Computed values

amorphous Ga-Zn-O with Ga:Zn = 1:2, O atom (bonded to 1 Ga and 3 Zn; 3.63 Å from the defect) at interstitial H (charge -1; as a hydroxyl; nearest metals Ga at 2.4 Å, Zn at 2.5 Å, Zn at 2.5 Å, Zn at 2.7 Å and Zn at 2.7 Å)
functional: r²SCAN
remark: not checked against measurements; a learned potential made the glass; metals trap two of the electrons, and in HSE06 such forms are almost never as stable as charge +1; includes a lasting rearrangement of the glass; without the cell's charged background, about 0.2 eV higher per unit of positive charge; with the core hole its sign may differ
O 1s binding energy shift in the initial-state approximation, relative to the O mean in the pristine film: -0.39 eV
initial-state contribution to the O 1s binding energy shift, referenced to the same atom with no defect present: -0.38 eV

amorphous In-Ga oxide (In:Ga = 2:1), O atom (bonded to 2 In and 1 Ga; 2.45 Å from the defect) (the lower in shift of 2 such) at interstitial H (charge -1; as H on metal; nearest metals Ga at 1.6 Å, In at 2.1 Å, Ga at 3.0 Å, Ga at 3.1 Å and Ga at 3.4 Å)
functional: r²SCAN
remark: not checked against measurements; a learned potential made the glass; usually not the lowest form at this charge; without the cell's charged background, about 0.2 eV higher per unit of positive charge; with the core hole its sign may differ
O 1s binding energy shift in the initial-state approximation, relative to the O mean in the pristine film: -0.70 eV
initial-state contribution to the O 1s binding energy shift, referenced to the same atom with no defect present: -0.22 eV